HSE06 at r2SCAN's lattice run on 4H-silicon carbide (P63mc, hexagonal), C-P pair (C_Si–P_Si), 4H structure, charge state +1, defect point group C1 finished: average C–C bond length over 4 bonds to the defect C = 1.672 Å, mean separation of the defect's phosphorus atom from 4 neighbouring carbon atoms = 1.836 Å